| compound | space group | system | functional | remark | result |
|---|---|---|---|---|---|
| Ge5Te6 | C2/m | (110) surface, d_slab = 11.6 Å | GGA-PBEsol | doubtful: the cells may differ in a second way, such as a distortion that only some of them made, so their differences needn't come from the stated change | calculated energy band gap 0.00 eV |
| ZrNi5Si | P4/mmm | Fe substituting for Ni (12-fold site), 1 in 20 | MACE-MPA-0 (machine-learned potential) | - | substitution energy E_sub 0.82 eV |